First-principles data

According to DFT-PBEsol, SrPbTe2 [P4/mmm, #123] has a mass per unit volume of 6.553 g/cm^3, a mean nearest-neighbour (NN) spacing of 3.265 angstrom, an a-axis length of 4.620 angstrom, a c-axis lattice parameter of 6.530 angstrom and a mean bond length between the Sr site and its 6 nearest neighbours of 3.266 angstrom.
According to DFT-PBEsol, Cr2HgN [Pmmn, #59] has a mass per unit volume of 10.44 g/cm^3, a mean nearest-neighbour (NN) spacing of 2.152 angstrom, an a-axis length of 2.946 angstrom, a b-axis length of 3.783 angstrom, a c-axis lattice parameter of 9.099 angstrom and a mean bond length between the Hg site and its 12 nearest neighbours of 2.991 angstrom.
According to DFT (r2SCAN), CsMnFeO6 [P312, #149] has a mass per unit volume of 4.099 g/cm^3 and a mean nearest-neighbour (NN) spacing of 1.950 angstrom.
According to DFT (r2SCAN), Ca2Ti2O5 [Pmmm, #47] has a mass per unit volume of 3.742 g/cm^3, a mean nearest-neighbour (NN) spacing of 2.070 angstrom, an a-axis length of 3.753 angstrom, a b-axis length of 3.894 angstrom, a c-axis lattice parameter of 7.770 angstrom and a mean bond length between the Ca site and its 10 nearest neighbours of 2.699 angstrom.
According to DFT (r2SCAN), TiPtNiCd [I-4m2, #119] has a mass per unit volume of 11.43 g/cm^3, a mean nearest-neighbour (NN) spacing of 2.740 angstrom, an a-axis length of 4.019 angstrom, a c-axis lattice parameter of 7.449 angstrom and a mean bond length between the Cd site and its 12 nearest neighbours of 2.774 angstrom.
According to DFT (r2SCAN), Rh (+2% uniaxial deformation along [110]) has a mass per unit volume of 12.33 g/cm^3, a mean nearest-neighbour (NN) spacing of 2.683 angstrom, a smallest first-neighbour distance of rhodium of 2.683 angstrom, a maximum first-shell Rh–neighbour separation r_max of 2.740 angstrom and a ⟨ε_⊥⟩ of -0.478 %. Measurements on unstrained Rh (fcc, Fm-3m) find a density of 12420 kg/m³.
According to DFT-PBEsol, Ba7Ga3O2 [Cmmm, #65] has a mass per unit volume of 5.526 g/cm^3, a mean nearest-neighbour (NN) spacing of 2.865 angstrom, an a-axis length of 5.281 angstrom, a b-axis length of 25.65 angstrom, a c-axis lattice parameter of 5.335 angstrom and a mean bond length between the Ga site and its 12 nearest neighbours of 3.685 angstrom.
At the DFT-PBEsol level, Tb3ZrAs4 [Cmmm, #65] shows a mass per unit volume of 8.011 g/cm^3, a mean nearest-neighbour (NN) spacing of 2.790 angstrom, an a-axis length of 8.014 angstrom, a b-axis length of 11.28 angstrom, a c-axis lattice parameter of 3.978 angstrom and a mean bond length between the Tb site and its 6 nearest neighbours of 2.843 angstrom.